Within r²SCAN+rVV10, bare 4H-SiC(11-20) with adsorbed HCl (not dissociated, surface concentration 0.93E14 cm-2) (remark: this method missed its lab check; at best metastable, as a reacted form is lower in r2SCAN+rVV10) is found to have an E_ad (negative values indicate attraction to the surface) of -0.51 eV.
The reaction N-H* + HfCp(NMe2)3 → N-Hf(C5H5)(NMe2)2* + HNMe2 (HfCp(NMe2)3 = (cyclopentadienyl)tris(dimethylamido)hafnium) at a full inhibitor layer of pivalic acid (bound by tBuCOOH + NH2* → C5H9O2* + NH3; 3.4 per nm²) on amorphous Si₃N₄ surface with 4.3 NH₂ nm⁻² and 4.3 NH nm⁻² (1.16 nm² periodic slab model) was studied in r²SCAN+rVV10 (remark: not checked against measurements; from a constrained structure, not a true saddle; its edge-sharing tetrahedra may be unusually reactive; one patch of a glass that a learned potential made; the slab has a lower form), where its E_TS − E(separated reactants) equals 9.48 eV, its E_a from the adsorbed state equals 10.23 eV and its ΔE‡ shift of the TS level by the inhibitor (inhibited − uninhibited, best site on each) equals 9.96 eV.
Within r²SCAN+rVV10, ZrCp(NMe2)3 adsorbed on θ-TaN(0001), with a full layer of NH in the places of the next N (coverage 1.12 per nm², intact) (remark: not checked against measurements; an idealized termination) is found to have an E_ad (negative values indicate attraction to the surface) of -1.00 eV.
The reaction MoO2Cl2 → MoO2Cl* + Cl* at a full inhibitor layer of pyridine (bound by pyridine → C5H4N* + H*; 3.8 per nm²), less one molecule per cell, on bare TiSi₂(001) in the C54 phase (at a gas pressure of 10 Pa, in a 1.57 nm² simulation cell) was studied in transition-state theory on optB88-vdW//r²SCAN+rVV10 (remark: not checked against measurements; from a constrained structure, not a true saddle; the slab has a lower form; with estimated vibrations), where its log10 of the probability of reaction per gas-surface collision at 400 °C equals 0.0.